crystal, space group, functional, calculated smallest direct gap [eV]
monoclinic Cu₂SnSe₂S, "Cc, no. 9", HSE06 hybrid DFT, 0.28